the gas-phase reaction Al(CH3CH(CH2)CH3)2I → Al(CH3CH(CH2)CH3)I + CH3CH(CH2)CH3 | ωB97M(2)//PBE0-D3(BJ) (remark: not checked against measurements) | ΔHr(T = 298 K): 331.0 kJ mol⁻¹
gas-phase reaction CoCl2(thf) → CoCl2 + THF, thf: tetrahydrofuran | ωB97M-V//PBE0-D3(BJ) (remark: this method missed its lab check) | bond dissociation enthalpy at 298 K: 90.0 kJ mol⁻¹ | Gibbs free energy of reaction at 298 K and 1 bar: 49 kJ mol⁻¹ | Gibbs free energy of reaction at 500 K and 1 bar: 19 kJ mol⁻¹ | Gibbs free energy of reaction at 700 K and 1 bar: -11 kJ mol⁻¹
Ni2H (P-3m1) | optB88-vdW//rev-vdW-DF2 (remark: not checked against measurements) | harmonic formation free energy at 200 °C relative to solid Ni and gaseous H2 at 1 bar: 0.113 eV per atom | harmonic formation free energy at 300 °C relative to solid Ni and gaseous H2 at 1 bar: 0.133 eV per atom | harmonic formation free energy at 400 °C relative to solid Ni and gaseous H2 at 1 bar: 0.152 eV per atom
SiBr3CH3 adsorbed on the (110) facet of Mo3Si with Si as the terminating layer | detailed balance with unit sticking on optB88-vdW//rev-vdW-DF2 (remark: the same calculation in rev-vdW-DF2 missed its lab check on binding energies; an adsorbed state has a lower form, perhaps behind a barrier) | log10 k_des (s⁻¹) at 200 °C: 9.7 | log10 k_des (s⁻¹) at 300 °C: 10.9 | log10 k_des (s⁻¹) at 400 °C: 11.7
gas-phase dissociative ionization e⁻ + Hhfac → CF3C(OH)CC(O)CF3 + H⁺ + 2 e⁻, parent molecule: hexafluoroacetylacetone (enol) | B2GP-PLYP-D3(BJ)//ωB97X-D3(BJ) (remark: this method's mean absolute error is over its lab check's limit) | minimum energy thermochemically required for the reaction at 0 K: 18.64 eV
one Rh atom on free-standing single-layer 1H-MoS2 with 2 S vacancies at nearest separation across the two faces, at +4% (tensile) biaxial strain | HSE06+rVV10 on r2SCAN+rVV10 geometries (remark: not checked against measurements; may not be converged; leaving the opening costs more) | trans-sheet penetration energy barrier measured from the as-landed position: 0.22 eV | activation energy for penetration of the sheet from its lowest-energy site: 0.54 eV
amorphous In-Ga oxide (In:Ga = 1:1), hydroxyl's H at interstitial H (charge -1; with two electrons trapped on metals) | LAK on r2SCAN geometries (remark: such values missed their lab check, which had only other elements; a learned potential made the glass; some sites may ionize in a larger cell; some sites aren't minima in HSE06; most sites include a lasting rearrangement of the glass; most sites are probably less stable than at charge +1) | absolute ²H quadrupole coupling constant C_Q, averaged over the 3 sites where the attached O is coordinated by 1 In and 1 Ga: 0.247 MHz | absolute ²H quadrupole coupling constant C_Q, averaged over the 3 sites where the attached O is coordinated by 1 In and 2 Ga: 0.211 MHz
gas-phase negative ion formation via e⁻ + MoF3Cl → MoF3 + Cl⁻ | CCSD(T)//ωB97X-D3(BJ) (remark: not checked against measurements) | minimum energy thermochemically required for the reaction at 0 K: -0.31 eV
alpha-quartz silica (P3221), oxygen interstitial, charge +1, spin 1/2, about C1 symmetry, nucleus: Si with 4 O at 1.58 to 1.77 Å, 2.65 Å from the atom with the most spin | PBEsol on HSE06 geometries | local spin population from Voronoi analysis: -0.003 electrons
bare Rh(111), surface Rh atom (bonded to H and 9 Rh, and to S of the adsorbate; 0.1 Å above the adsorbate-free surface's top heavy atom) beside reacted EtSH (split into C2H5S (on Rh) and H (on Rh)), coverage 1.01 per nm² | RPBE ΔSCF on r2SCAN+rVV10 geometries (remark: its lab check passed, but had no case like this; other products may be lower) | Rh 3d5/2 core-electron binding energy (CEBE) from EF on a scale anchored to one measured line: 307.12 eV | ΔBE(Rh 3d5/2) vs. the substrate peak: -0.10 eV
SiCl3CH2CHCH2 on Si-terminated MnP-type RhSi(011), axes b < a < c | detailed balance with unit sticking on r2SCAN+rVV10//rev-vdW-DF2 (remark: the same calculation in rev-vdW-DF2 missed its lab check on binding energies) | log10 k_des (s⁻¹) at 200 °C: 6.5 | log10 k_des (s⁻¹) at 300 °C: 8.7 | log10 k_des (s⁻¹) at 400 °C: 10.2
ruthenium aluminide (Pm-3m), step along [011] on the Al-terminated (100) surface, unreconstructed, one layer high, from the vicinal (5 -1 1) surface with terraces 10.5 Å wide, second lowest-energy edge termination in PBEsol at midway chemical potentials, whose least coordinated atom is Al with 4 neighbours, with 1 more Al atom per period than the crystal and its terraces would have, for the Ru atom with 11 neighbours within 3.09 Å | DFT-PBEsol | outward relaxation perpendicular to the vicinal surface relative to the bulk-terminated position: 0.02 Å | mean signed deviation of bond lengths from their bulk values: -1.4 % | occupied d-band center relative to the Fermi level: -2.66 eV
a-HfO2 slab with 6.7 surface OH per nm², reaction O-H* + BuCHCH2 → O-(BuCHCH2·H)* (BuCHCH2 = 1-hexene), 1.19 nm² cell | optB88-vdW//r2SCAN+rVV10 (remark: not checked against measurements; includes a surface proton's move; one patch of a glass that a learned potential made) | energy change from isolated reactants to adsorbed products, surface annealed: -0.69 eV
gaseous SiF3(dmae), name: (2-dimethylaminoethoxy)trifluorosilane | binary-encounter-Bethe (BEB) theory on Hartree-Fock orbitals with an ωB97M-V threshold (remark: not checked against measurements) | total ionization cross section at an incident electron energy of 12 eV: 0.135 Å² | total ionization cross section at an incident electron energy of 15 eV: 0.641 Å² | total ionization cross section at an incident electron energy of 20 eV: 3.12 Å² | total ionization cross section at an incident electron energy of 30 eV: 8.75 Å² | total ionization cross section at an incident electron energy of 50 eV: 14.6 Å² | total ionization cross section at an incident electron energy of 70 eV: 16.7 Å²
polar orthorhombic (Pca21) ZrO2 with Mg on 3.12% of the cation sites and compensating vacancies on 1.56% of the O sites, stress-free, one quasi-random Zr31MgO63 cell, uniform polarization reversal through the tetragonal structure | DFT-PBEsol (remark: not checked against measurements) | ferroelectric switching barrier: 30.1 meV per formula unit | total energy change on polarization reversal with the dopant configuration frozen: 7.2 meV per formula unit | switched charge density along c divided by two (Ps): 50.0 μC/cm2
one Pb atom on free-standing graphene with a 21.8° tilt boundary of pentagons and heptagons | rev-vdW-DF2 on r2SCAN+rVV10 geometries (remark: not checked against measurements; assumes that the spin changes freely) | trans-sheet penetration energy barrier measured from the as-landed position: 9.37 eV
non-crystalline In–Ga–Zn oxide with [In]:[Ga]:[Zn] = 1:1:4, In atom (with a share of the trapped electrons; neighbours O at 2.10, 2.33 and 2.34 Å; nearest metal Zn at 3.21 Å; 2.38 Å from the defect) at interstitial H (charge -1; as a hydroxyl; nearest metals In at 2.4 Å, Zn at 2.5 Å, In at 2.6 Å, Zn at 2.6 Å and Ga at 3.5 Å) | DFT (r2SCAN) (remark: such values missed their lab check, which had only other elements; a learned potential made the glass; it may ionize in a larger cell; metals trap two of the electrons, and in HSE06 such forms are almost never as stable as charge +1) | ¹¹⁵In quadrupolar coupling constant C_Q: -303 MHz | quadrupole asymmetry parameter η: 0.65
non-crystalline In–Ga–Zn oxide with [In]:[Ga]:[Zn] = 3:1:1, In atom (bonded to 4 O and 1 H; to 5 O without the defect; 1.91 Å from the defect) at an O vacancy holding one H (charge +1; as H on metal; the missing O was bonded to 1 In and 3 Zn; nearest metals In at 2.0 Å, Zn at 2.1 Å, Zn at 2.2 Å, Zn at 2.7 Å and Zn at 3.2 Å) | DFT (r2SCAN) (remark: such values missed their lab check, which had only other elements; a learned potential made the glass) | ¹¹⁵In quadrupolar coupling constant C_Q: 83 MHz | quadrupole asymmetry parameter η: 0.25
δ-hafnium nitride, (111) top surface, current in that plane and perpendicular to [10-1], single crystal with fully diffuse surfaces | r2SCAN + a Boltzmann size-effect model (remark: not checked against measurements; its bulk resistivity comes from a calculation that missed its lab check) | square-wire resistivity at 295 K and 5 nm linewidth: 28.5 μΩ cm | square-wire resistivity at 295 K and 10 nm linewidth: 21.5 μΩ cm | square-wire resistivity at 295 K and 20 nm linewidth: 18.2 μΩ cm
a shorted capacitor of wurtzite Al0.67Sc0.33N (0001) between Ru-ended RuAl(001) electrodes, 8 cation planes thick, ordered alloy with zigzag chains of the rarer cation, CsCl-type RuAl strained to fit the film, abrupt single-domain model | r2SCAN+rVV10 (remark: the same calculation in HSE06 missed its lab check; the electrode is strained by up to 5.5%) | electron injection barrier at the electrode from which the polarization points away: 1.42 eV | electron injection barrier at the electrode to which the polarization points: 0.78 eV | hole Schottky barrier height with polarization pointing away from the interface: 1.73 eV | hole barrier height for polarization directed toward the interface: 2.37 eV
reaction GaI2(g) + e⁻ → GaI⁺(g) + I(g) + 2e⁻ | B2GP-PLYP-D3(BJ)//ωB97X-D3(BJ) (remark: not checked against measurements) | minimum energy thermochemically required for the reaction at 0 K: 10.12 eV
InGaZnO4 with an amorphous structure, reaction Zn-O + H2O → Zn-OH + H-O of one molecule with one Zn-O bond, at one 2.05 Å bond picked for a low transition state, with the attacked Zn bonded to 4 O, and the leaving O to 2 Ga and 2 Zn at angles of 99°, 113° and 126° to the bond | rev-vdW-DF2 on r2SCAN+rVV10 geometries (remark: not checked against measurements; a learned potential made the glass; other bonds change too; the search is unsure in glasses with a metal) | insertion energy of the intact molecule from the gas phase to a site beside the bond in the empty glass: -0.98 eV
non-crystalline In–Ga–Zn oxide with [In]:[Ga]:[Zn] = 2:2:1, H atom (neighbours Ga at 1.54 Å (which has 3 O); nearest O at 2.35 and 2.60 Å) at interstitial H (charge -1; as H on metal; nearest metals Ga at 1.5 Å, Ga at 2.5 Å, In at 2.6 Å, In at 3.0 Å and In at 3.1 Å) | HSE06 on r2SCAN geometries (remark: such values missed their lab check, which had only other elements; a learned potential made the glass; usually not the lowest form at this charge; includes a lasting rearrangement of the glass) | ²H NMR quadrupolar coupling parameter C_Q: 0.084 MHz | quadrupole asymmetry parameter η: 0.06
amorphous Ga-Zn mixed oxide with a molar Ga-to-Zn ratio of 1:5, O atom (neighbours Ga at 1.98 Å (which has 5 O), Zn at 1.99 Å (4 O), Zn at 2.03 Å (5 O), Zn at 2.04 Å (5 O); 2.45 Å from the defect) at interstitial H (charge 0; as H on metal; nearest metals Zn at 1.7 Å, Zn at 1.8 Å, Zn at 3.0 Å, Zn at 3.1 Å and Zn at 3.3 Å) | DFT (r2SCAN) (remark: a learned potential made the glass; this form is never the stable one in HSE06) | integrated s spin density within the atom's PAW sphere: 0.003 electrons | np↑ − np↓ within the atomic PAW sphere: 0.096 electrons
the aqueous equilibrium [MoO3(OH)]⁻ + C2H5NO2 ⇌ [MoO3(C2H4NO2)]⁻ + H2O, ligand, in any protonation state: acetohydroxamate | r2SCAN-D4/SMD//B3LYP-D4 with no outer waters (remark: not checked against measurements, and ωB97M-V/SMD's mean absolute error on binding constants is 8.1 log units) | log10(Keq) at T = 25 °C: 3.1
gas-phase reaction Nb(OMe)5 + NH3 → Nb(NH2)(OMe)4 + MeOH | CCSD(T)//PBE0-D3(BJ) (remark: not checked against measurements; the saddle lies below the separated products; the barrier from the reactants' complex may be much higher) | ΔH‡ (298 K), one step, relative to separated reactants: 9.2 kJ mol⁻¹
CH3NCH* -> CH3NC* + H* on γ-TiAl(110) with Al termination | harmonic transition-state theory on rev-vdW-DF2 (remark: this method missed its lab check on barriers) | log₁₀ of the forward rate constant kf (s⁻¹) at 200 °C: 11.7 | log₁₀ of the forward rate constant kf (s⁻¹) at 300 °C: 12.0 | log₁₀ of the forward rate constant kf (s⁻¹) at 400 °C: 12.2 | log10 kb (s⁻¹ per site, unit coverages) at 300 °C: 7.5
Ni2Al3 (P-3m1), 0.2 at.% excess Ni | r2SCAN + transition-state theory with r2SCAN vibrations (remark: this method missed its lab check on diffusion in compounds; leaves out a mechanism that could be faster; a lower path may exist) | activation energy for net-transport (non-tracer) diffusion of Al in the basal plane at 300 °C: 3.36 eV | log10 D of Al (D in cm²/s, net transport, not tracer) at 100 °C, perpendicular to the c axis: -47.8 | log10 D of Al (D in cm²/s, net transport, not tracer) at 300 °C, perpendicular to the c axis: -31.9 | log10 D of Al (D in cm²/s, net transport, not tracer) at 400 °C, perpendicular to the c axis: -27.5 | basal-plane Arrhenius prefactor of the net-transport diffusivity of Al, not tracer: 0.004 cm²/s | ΔV* for Al diffusion ⊥ c (net transport, not tracer): 1.39 atomic volumes
tetragonal rutile tin dioxide, silicon atom occupying a tin lattice site, charge 0 | DFT (r2SCAN) (remark: such values missed their lab check) | initial-state chemical shift of the O 1s binding energy with respect to the defect-free host, averaged over 4 atoms located 1.8 Å from the center of the defect: -0.06 eV | initial-state chemical shift of the O 1s binding energy with respect to the defect-free host, averaged over 2 atoms located 1.9 Å from the center of the defect: -0.13 eV | initial-state chemical shift of the O 1s binding energy with respect to the defect-free host, averaged over 2 atoms located 3.6 Å from the center of the defect: -0.07 eV | O 1s XPS binding energy shift from the pristine host (initial-state approximation, one atom 3.7 Å away from the defect center): -0.03 eV | initial-state chemical shift of the O 1s binding energy with respect to the defect-free host, averaged over 4 atoms located 3.8 Å from the center of the defect: 0.13 eV
YRh3Si2 (Imma), r2SCAN structure, axes c < a < b | hybrid DFT (HSE06) | ballistic conductance per unit area across the (001) plane: 0.117 ×10¹⁵ S/m² | ballistic conductance per unit area across the (100) plane: 0.251 ×10¹⁵ S/m² | ballistic conductance per unit area across the (010) plane: 0.121 ×10¹⁵ S/m² | ballistic conductance per unit area across the (110) plane: 0.217 ×10¹⁵ S/m² | ballistic conductance per unit area across the (101) plane: 0.183 ×10¹⁵ S/m² | ballistic conductance per unit area across the (011) plane: 0.122 ×10¹⁵ S/m²
gaseous ScCp2(NH2) | PBE0-D3(BJ) | μ: 0.20 D | E(HOMO): -6.50 eV | theoretical HOMO–LUMO gap: 5.38 eV | zero-point vibrational energy (ZPVE): 508.9 kJ mol⁻¹ | standard absolute molar entropy, 298 K: 444 J/(mol K) | strongest IR band position (harmonic): 800 cm⁻¹
silicon (Fd-3m), ordered alloy with boron at a site fraction x = 1/8 on the silicon sublattice, neutral Si7B cell of symmetry P-43m, in shear on (111) along [11-2], other stresses relaxed | DFT-PBEsol | τ_true at shear strain γ = 35%: 6.77 GPa